Simulation summary

Formula & Space group & System & Method & Remark & Result \\
\hline
Al3SnTiZr3 & Pm & - & PET-OMat-S (machine-learned potential) & - & lowest zone-centre optic mode frequency (negative when imaginary) 72.05 1/cm \\
titanium(III) orthophosphate & Cmcm & -1% (010) biaxial strain & PET-OMAD-S (machine-learned potential) & - & E_strain 1.775 meV per atom; average in-plane stress (tensile positive) -2.684 GPa \\
GaInNSb & Pmm2 & - & PET-OMat-S (machine-learned potential) & - & average volume per atom 22 Å3/atom \\
SnSi7C8 & P3m1 & - & DFT (r2SCAN) & doubtful: it includes the strain energy of another functional's geometry & formation enthalpy -0.1 eV/atom \\